Calculated properties

formula & space group & case & theory & remark & result \\
\hline
Al & Fm-3m, cubic & random distribution of Zn on the Al sublattice, 5.8 defects per 100 lattice sites & PBEsol & - & rms displacement u_rms of atoms from their lattice sites 0.01 Å; maximum principal strain of any cell against the equal-volume ideal crystal, uncertainty up to 2 percentage points 0.5 % \\
Ir & Fm-3m & randomly placed Mo atoms on Ir sites, 12.0 per 100 lattice sites & PBEsol & - & rms displacement u_rms of atoms from their lattice sites 0.03 Å; maximum principal strain of any cell against the equal-volume ideal crystal, uncertainty up to 2 percentage points 0.1 % \\
Al3Zr4 & P6/mmm, hexagonal & random distribution of Al on the Zr sublattice, defect-to-lattice-site ratio 6.2:100, corresponding to 11% of the zirconium positions & PBEsol & - & rms displacement u_rms of atoms from their lattice sites 0.05 Å; maximum principal strain of any cell against the equal-volume ideal crystal, uncertainty up to 2 percentage points 1.1 % \\
Ru & P6_3/mmc, hexagonal & random distribution of In on the Ru sublattice, 12.0 defects per 100 lattice sites & PBEsol & - & rms displacement u_rms of atoms from their lattice sites 0.10 Å; maximum principal strain of any cell against the equal-volume ideal crystal, uncertainty up to 2 percentage points 0.8 % \\
Al3Ni2 & P-3m1, trigonal & randomly located oxygen interstitial defects (O_i), 12.0 per 100 lattice sites, begun near sites of Ni, with those atoms pushed between the sites instead & PBEsol & not fully relaxed & rms displacement u_rms of atoms from their lattice sites 1.05 Å; maximum principal strain of any cell against the equal-volume ideal crystal, uncertainty up to 2 percentage points 1.2 %; average number of Al neighbors per interstitial atom 3.6; average number of Ni neighbors per interstitial atom 0.1 \\
RuAl & Pm-3m & randomly placed Zn atoms on Ru sites, 11.8 per 100 lattice sites, or 24% of the Ru sites & PBEsol & - & rms displacement u_rms of atoms from their lattice sites 0.12 Å; maximum principal strain of any cell against the equal-volume ideal crystal, uncertainty up to 2 percentage points 0.7 % \\
ZrAl & Cmcm & antisite disorder, long-range order parameter 0.00, where 1 is ordered and 0 random & PBEsol & the lattice partly rebuilt itself on relaxing; a cell changed shape, which a film might not allow & rms displacement u_rms of atoms from their lattice sites 0.72 Å; maximum principal strain of any cell against the equal-volume ideal crystal, uncertainty up to 2 percentage points 14.4 % \\
Mo & Im-3m, cubic & random distribution of Nb on the Mo sublattice, 25.0 defects per 100 lattice sites & PBEsol & - & rms displacement u_rms of atoms from their lattice sites 0.04 Å; maximum principal strain of any cell against the equal-volume ideal crystal, uncertainty up to 2 percentage points 0.1 % \\